crystal & space group & method & remark & energy of formation [eV per atom] \\
\hline
Fe$_5$Li & P4/mmm & DFT-PBEsol & doubtful & 0.2 \\